Simulation summary

crystal  symmetry  system  measured  method  remark  net magnetization [Bohr magnetons per atom]
NpMn2Ge2  I4/mmm  -  -  HSE  not the ground state  2.43
tetragonal HfMn₂Ni₉  P4/mmm, #123  -1.5% axial strain in the [100] direction  -  r²SCAN  -  0.93
V6AlGa  P-4m2  -1% biaxial strain in the (001) plane  -  GGA-PBEsol  -  0.12
tetragonal SrCuCl₄  I4/mcm, #140  -  -  r2SCANh  -  0.17
tetragonal MnPt₃Ni₄  P4/mmm, #123  -  -  GGA-PBEsol  not the ground state  0.82
NiCo2TiO6  R3  -  -  r²SCAN  -  0.20
hexagonal Nb₂CrFe₃  P6₃/mmc, #194  -  -  LDA  -  0.20
tetragonal FeZr₂Ga₂  P4/mbm, #127  lattice fixed to that of FeTi₂Ga₂  -  optB88-vdW  -  0.11
tetragonal CrPt₅As  P4/mmm, #123  -  -  WC  -  0.46
YCo2Sb2  I4/mmm  -  -  r2SCAN-L  -  0.32
orthorhombic Mn₃Ir₄Ga  Pmmm, #47  -2.4% equibiaxial strain in (001)  -  GGA-PBEsol  doubtful  0.42
In2PbFeCl6  R-3  -1.6% uniaxial strain along [11-20]  -  HSE  -  0.40
tetragonal plutonium hexaboride (PuB₆)  P4/mmm, #123  -  -  rVV10  -  0.00
orthorhombic BeMn₄Se₃Te₂  Imm2, #44  -  -  r²SCAN  not the ground state  2.00
orthorhombic NiFe₃O₆  Cmmm, #65  -3% axial strain in the [001] direction  -  MS0  -  0.54
monoclinic Ru₃Cu₂Co₂  C2/m, #12  -  -  r²SCAN  -  0.76
hexagonal chromium monosulfide (CrS)  P6₃/mmc, #194  -  -  GGA-PBEsol  -  0.00
SrMn3O4  P4/mmm  -  -  r²SCAN  doubtful  1.44
post-perovskite iron(III) oxide  Cmcm, #63  -  Fe2O3 (γ (spinel structure), Fd-3m): saturation moment per atom 0.472 μB (1.3 to 4.2 K, ballistic magnetisation)  GGA-PBEsol  -  1.19
rhombohedral HfTiMoS₆  R3, #146  -  -  r2SCAN+rVV10  -  0.22
Nb2RuIrO8  Imm2  +0.5% biaxial strain in the (001) plane  -  HSE  -  0.08
orthorhombic Fe₄Se₅  Cmcm, #63  -  -  GGA-PBEsol  not the ground state  0.62
gaspéite (nickel(II) carbonate)  -  +2% [11̄00] uniaxial strain, lateral dimensions fixed  -  r²SCAN  not the ground state  0.40
trigonal LaMnSbO₆  P312, #149  external pressure of 6 GPa  -  GGA-PBEsol  -  0.33
cubic ZrRuCoAl  F4̄3m, #216  lattice fixed to that of ZrRuCoGa  -  LDA  -  0.00
cubic CoV  Pm3̄m, #221  -0.5% axial strain in the [110] direction  -  LAK  -  0.99
BaMoH6  R-3m  -  -  HSE  -  0.31
orthorhombic SrCu₃O₄  Cmmm, #65  -  -  HSE  doubtful  0.12
tetragonal Fe₃CoMnNi  P4mm, #99  -1.6% equibiaxial strain in (001)  -  PBEsol+SOC  -  1.79
monoclinic LuCoGaO₄  Cm, #8  -  -  r2SCAN+rVV10  -  0.00
orthorhombic Co₂Pt₂Ni  Imm2, #44  -1.5% equibiaxial strain in (001)  -  GGA-PBEsol  -  0.97
orthorhombic Mn₂Fe₂Pt₃  Imm2, #44  -  -  HSE  -  2.03